Computed values

Q: What does r2SCAN+rVV10 give for Mn2WGa (Fm-3m)?
A: The mass per unit volume is 10.75 g/cm^3, the atomisation energy per atom is 4.58 eV per atom and the density of states at the Fermi level is 0.395 per eV per atom.

Experimentally, CdO (Fm-3m) has a density of 8.15 g/cm³ (293 K, crystalline) and a cohesive energy of 148 kcal/mol.
Q: What does r2SCAN+rVV10 give for zinc-blende CdO?
A: The mass per unit volume is 6.61 g/cm^3, the energy above the lowest-energy combination of other phases is 130 meV/atom and the atomisation energy per atom is 3.27 eV per atom.

When MgSe (phase not stated) is measured, the cohesive energy is 662 kJ/mol (heats of formation). When MgSe (rock salt, Fm-3m) is measured, the density is 4.2 g/cm³.
Q: What does r2SCAN+rVV10 give for wurtzite MgSe?
A: The mass per unit volume is 3.29 g/cm^3 and the atomisation energy per atom is 3.71 eV per atom.

Task: estimate the r2SCAN+U result for Fe11Ti4O24 (Cc).
Answer: mass per unit volume 4.65 g/cm^3 and energy above the lowest-energy combination of other phases 61 meV/atom

Q: What does r²SCAN give for Hf5Ti2B2 (P21/m)?
A: The mass per unit volume is 10.90 g/cm^3, the energy above the lowest-energy combination of other phases is 19 meV/atom, the atomisation energy per atom is 6.33 eV per atom and the density of states at the Fermi level is 0.58 per eV per atom.

Task: estimate the r²SCAN result for WNi3Cu2 (C2/m).
Answer: mass per unit volume 11.64 g/cm^3, energy above the lowest-energy combination of other phases 17 meV/atom, atomisation energy per atom 4.98 eV per atom and density of states at the Fermi level 0.57 per eV per atom

Task: estimate the r²SCAN result for NiGe3 (C2/m).
Answer: mass per unit volume 6.47 g/cm^3, energy above the lowest-energy combination of other phases 73 meV/atom, atomisation energy per atom 4.13 eV per atom and density of states at the Fermi level 0.27 per eV per atom

Task: estimate the r2SCAN+rVV10 result for HfNi4As4 (C2/m).
Answer: mass per unit volume 8.09 g/cm^3, energy above the lowest-energy combination of other phases 181 meV/atom, atomisation energy per atom 4.63 eV per atom and density of states at the Fermi level 0.56 per eV per atom